When Co substituting for Mn (14-fold site) in TiMn3Ir2Al2 in P-4m2 (1 in 12) is calculated with HSE06, the DOS near E_F (about ±0.4 eV) is 0.345 states/eV per atom, the spin polarization near the Fermi level is -2.05 %, the net spin magnetic moment per cell is 45.03 μ_B and the maximum site-projected spin moment is 4.049 μ_B.
We ran MACE-MPA-0 (machine-learned potential) on the (100) surface of PtAgCu2 in I4/mmm (6.0 Å film) and found that its surface energy γ is 1.2 J/m2.
We ran DD-PBE0 on a Bi dopant on a Ta site (Bi_Ta) in calcium pyrotantalate in Fd-3m (1-in-8 replacement) and found that its calculated HOMO-LUMO gap is 2.646 eV.
We ran r²SCAN on Lu3In5 in Cmmm and found that its atomic volume is 24 Å³/atom.
We ran optPBE-vdW on Zr4Zn2ON in Amm2 and found that its formation enthalpy is -1.3 eV per atom.
We ran HSE06 on a (0 0 1)-oriented ferrous niobate surface in C2/m (11.9-Å-thick slab) and found that its ionization potential (IP) is 5.2 eV.
When a (11-20)-oriented Co2NiCu surface in R3m (4.9-Å-thick slab) is calculated with HSE06 (remark: doubtful: it includes the strain energy of another functional's geometry), the surface energy γ is 1.6 J/m2.
We ran HSE06 on a neutral Sr vacancy defect (Vac_Sr) (next to 4 Cu and 10 Sn) in Sr3Cu2Sn7 in P2/m (pure-element reservoirs, 24-atom supercell) (remark: doubtful: it includes the strain energy of another functional's geometry) and found that its ΔE_f is 3.0 eV.
When a (10-10)-oriented Mg2Pd3Sb surface in P-3m1 (11.7-Å-thick slab) is calculated with r²SCAN, the vacuum work function is 4.3 eV.
When a (0 1 0)-oriented Cs2K2OsO4 surface in C2/m (12.8-Å-thick slab) is calculated with r²SCAN, the conduction band minimum below the vacuum level is 2.0 eV.
We ran WC on the (100) surface of HgTlCl in P4/nmm (10.9 Å film) (remark: doubtful: it includes the strain energy of another functional's geometry) and found that its surface energy γ is 0.2 J/m2.
When a Sn dopant on a N site (Sn_N) in Ag3NO3Se in R3c (1-in-4 replacement) is calculated with PET-OMat-S (machine-learned potential), the ΔE_sub is -1.1 eV.
When a (1 1 1)-oriented La2NiGa6 surface in Fm-3m (5.1-Å-thick slab) is calculated with HSE06, the vacuum work function is 3.0 eV.
When cubic diamond (carbon) is calculated with PET-OMAD-S (machine-learned potential), the v_L (polycrystal) is 17.21 km/s, the shear sound speed (polycrystalline) is 11.51 km/s and the elastic Debye temperature θ_D is 2108 K. As measured, it has a longitudinal speed of sound of 18.1 km/s (diamond, 298 K), a transverse speed of sound of 12.8 km/s (diamond) and a Debye temperature of 1860 K (diamond).
When pyrite platinum dinitride is calculated with r²SCAN, the atomic volume is 9 Å³/atom.
We ran r²SCAN on a neutral Te vacancy defect (Vac_Te) (site 3 of 4) in ordered Sn0.4Ge0.6Se0.2Te0.8 in Cm (pure-element reservoirs, 30-atom supercell) (remark: doubtful: it includes the strain energy of another functional's geometry) and found that its ΔE_f is 2.1 eV.
We ran r2SCAN+D3(BJ) on a Ta dopant on a Hf site (Ta_Hf) (13-fold site) in Hf3Te2 in I4/mmm (1-in-15 replacement) and found that its ΔE_sub is 1.0 eV.
When the (001) surface of MgAgF4 in P21/c (13.5 Å film) is calculated with PBEsol, the surface energy γ is 0.5 J/m2.
We ran HSE06 on a neutral Ge vacancy defect (Vac_Ge) in La2GeS5 in Pbam (pure-element reservoirs, 32-atom supercell) (remark: doubtful: it includes the strain energy of another functional's geometry) and found that its ΔE_f is 2.3 eV.
We ran mBEEF on an Al dopant on a B site (Al_B) in CuAl2-type iron hemiboride (1-in-8 replacement) (remark: doubtful) and found that its net spin magnetic moment per cell is 37.5 μ_B.
When a Cd dopant on an Ag site (Cd_Ag) in AgAl3As2Te2 in P-4m2 (1-in-4 replacement) is calculated with r²SCAN, the calculated largest eigenvalue gap in the neighborhood of the Fermi level is 1.245 eV and the calculated HOMO-LUMO gap is 0.000 eV.
We ran optPBE-vdW on a (1 1 1)-oriented Zr6In2N surface in Fm-3m (20.6-Å-thick slab) (remark: doubtful: it includes the strain energy of another functional's geometry) and found that its surface energy γ is 1.6 J/m2.
When the (101) surface of Mg5Zn4Al4 in I4/m (11.3 Å film) is calculated with LDA, the vacuum work function is 4.0 eV.
When the (100) surface of Al2BP2As in I-4m2 (7.3 Å film) is calculated with PBEsol+D3, the ionization potential (IP) is 4.9 eV.